First-principles data

Compound; Space group; Case; Method; Remark; Result
wurtz-stannite Cu2CdSiSe4; -; As_Cu center, 1 in 8; r²SCAN+D3(BJ); doubtful: it includes the strain energy of another functional's geometry; substitution energy E_sub 2.36 eV
TiVMo2Pd2; Imma, #74; -; r²SCAN-L; -; enthalpy of formation -0.27 eV/atom